Computed values

HSE06 gives H-adatom-decorated Zr_Mo in isolated 1L 2H-MoTe2 (remark: the same atoms are lower as another defect; such sites, shapes and spins missed their lab check) a Zr Bader charge, charge state 0 of 1.58 e, a H–Te bond length to the nearest neighbor (q = 0) of 1.85 angstrom, a H Bader charge, charge state 0 of -0.26 e, a total spin magnetisation (q = -1) of 0.0 μ_B, a Zr–H bond length to the nearest neighbor (q = -1) of 1.98 angstrom and a Zr Bader charge, charge state -1 of 1.57 e.